Simulation summary

Formula	Symmetry	Functional	Result
KNaSb2Sn	I-4m2	HSE06	theoretical band gap 0.00 eV
Cr3Hf4S8	C2/m	r²SCAN	largest atomic moment 3.49 μB; magnetisation 0.51 T; size of the spin polarisation at Fermi level 16 %; lead of parallel spins over the best other order 9 meV per magnetic atom